Simulation summary

With r2SCAN, we obtain for the As2FeV(011) surface (P21/m, #11) a work function φ of 4.93 eV. With r2SCAN, we obtain for the CaGe2Mn2(103) surface (I4/mmm, #139) a work function φ of 4.01 eV.